Calculated properties

At the DFT (r2SCAN) level, BIn2N4Sc in C2/m, #12 (remark: doubtful) shows a mean clamped-ion dielectric constant of 10.47 and an orientationally averaged refractive index in the long-wavelength limit of 3.236.
At the DFT-PBEsol level, GeNa2S3SeZn in Cm, #8 (remark: doubtful) shows a mean clamped-ion dielectric constant of 5.443 and an orientationally averaged refractive index in the long-wavelength limit of 2.333.